DFT results

Al6AsN5 (P31m, #157)
functional: AM05
remark: doubtful: it includes the strain energy of another functional's geometry
ΔE_mix vs. P63mc AlN and P63mc AlAs: 157.4 meV atom⁻¹